Q: What does PBEsol give for CdInScO<sub>4</sub> (space group R3m)?
A: The mean atomic volume is 13.7 A^3/atom.

Q: What does rigid-ion Morse (force field) give for Zr<sub>2</sub>TiSiO<sub>8</sub> (space group I-4m2) (+2% equibiaxial strain in (001))?
A: The mean atomic volume is 12.0 A^3/atom.